Simulation summary

## CsCl-type MgLi
r²SCAN results
remark: doubtful; without LO-TO splitting
highest zone-center phonon frequency: 379 cm⁻¹

## CuCo<sub>7</sub> in #123
EAM (force field) results
remark: without LO-TO splitting
highest zone-center phonon frequency: 313 cm⁻¹